First-principles data

Formula	Symmetry	Functional	Mean electron mass [electron masses]
LaAlNb2O8	C2	PBE	2.54